Computed values

the Cu4Y3Si2 (001) surface (C2/m) (d_slab = 7.7 Å) was studied in r2SCAN, where its N(E) within ~0.2 eV of E_F equals 0.472 states/eV per atom.

Zr2Ge (P-62m) was studied in r2SCAN, where its N(E) within ~0.2 eV of E_F equals 0.557 states/eV per atom.

Within PBEsol, the C14 Zn2Ti (10-10) surface (P6_3/mmc) (d_slab = 13.0 Å) is found to have a N(E) within ~0.2 eV of E_F of 0.657 states/eV per atom, an electron spin polarization in an energy window around E_F of -3.56 % and a maximum atom-resolved spin moment of 0.991 μB.

Within r2SCAN, the RuMoNbC (11-20) surface (P-6m2) (d_slab = 6.0 Å) is found to have a N(E) within ~0.2 eV of E_F of 0.703 states/eV per atom.

the NiZr2Ge2 (001) surface (C2/m) (d_slab = 8.5 Å) was studied in SG4, where its N(E) within ~0.2 eV of E_F equals 0.989 states/eV per atom.

GaHf2N (R3m) was studied in PBEsol, where its N(E) within ~0.2 eV of E_F equals 0.350 states/eV per atom, its mean Fermi velocity ⟨v_F⟩ equals 5.098 10⁵ m/s, its Voigt–Reuss–Hill shear modulus equals 110.0 GPa, its E_VRH equals 270.9 GPa, its elastic constant C11 equals 316.6 GPa and its elastic constant C12 equals 83.20 GPa.

Within LDA, Ga3N2P (Imm2) is found to have a N(E) within ~0.2 eV of E_F of 0.016 states/eV per atom.

A slab cut parallel to the (11-20) plane of PdBaAs (about 9 Å thick, with platinum in place of the outermost palladium) was studied in rev-vdW-DF2, where its N(E) within ~0.2 eV of E_F equals 0.806 states/eV per atom.

the Mn3CrV4 (110) surface (P4/mmm) (d_slab = 4.0 Å) was studied in PBEsol, where its N(E) within ~0.2 eV of E_F equals 1.497 states/eV per atom.

The (110) surface of Ir3Pt (P4/mmm) (7.7 Å film) was studied in SG4, where its N(E) within ~0.2 eV of E_F equals 1.315 states/eV per atom.

Pt2Fe (P6_3/mmc) was studied in HSEsol, where its N(E) within ~0.2 eV of E_F equals 0.369 states/eV per atom, its electron spin polarization in an energy window around E_F equals -32.17 % and its maximum atom-resolved spin moment equals 3.661 μB.

Within HSE06, a slab cut parallel to the (11-20) plane of InZnMg (about 9 Å thick, with thallium in place of the outermost indium) is found to have a N(E) within ~0.2 eV of E_F of 0.304 states/eV per atom.

Within HSE12, the AlLa3Mg (001) surface (Cmcm) (d_slab = 8.2 Å) is found to have a N(E) within ~0.2 eV of E_F of 0.723 states/eV per atom.

The (100) surface of AuSnSb2 (Cmmm) (11.8 Å film) was studied in r2SCAN, where its N(E) within ~0.2 eV of E_F equals 0.518 states/eV per atom.

Within HSE06, the (010) surface of Sc2TiRu3Si3 (Amm2) (17.4 Å film) is found to have a N(E) within ~0.2 eV of E_F of 0.334 states/eV per atom.

Ag8Y (I4/mmm) was studied in r2SCAN, where its N(E) within ~0.2 eV of E_F equals 0.395 states/eV per atom.